Simulation summary

HfSiO4 (No. 141), Y_Hf-Al_Si associate, -1 charge state, S = 1/2, symmetry close to Cs
functional: hybrid DFT (HSE06)
net spin on all the Al atoms: -0.01 electrons
net spin on all the Hf atoms: -0.01 electrons
net spin on all the O atoms: 1.02 electrons
net spin on all the Si atoms: 0.00 electrons
net spin on all the Y atoms: 0.00 electrons

wurtzite AlN (P63mc), Ru on Al's site, charge -1, spin 1, about C3v symmetry
functional: hybrid DFT (HSE06)
remark: the ground state is unsure
net spin on all the Al atoms: 0.15 electrons
net spin on all the N atoms: 0.38 electrons
net spin on all the Ru atoms: 1.47 electrons

α-Al2O3 (R-3c), La on Al's site next to a vacancy of O, charge -1, spin 1/2, about C1 symmetry
functional: DD-PBE0 on HSE06 geometries
net spin on all the Al atoms: 0.41 electrons
net spin on all the La atoms: 0.34 electrons
net spin on all the O atoms: 0.25 electrons

GaN, Mn_Ga-Al_Ga associate, defect charge -1, electron spin 5/2, point symmetry ~C1
functional: DD-PBE0 on HSE06 geometries
net spin on all the Al atoms: 0.01 electrons
net spin on all the Ga atoms: 0.11 electrons
net spin on all the Mn atoms: 4.53 electrons
net spin on all the N atoms: 0.35 electrons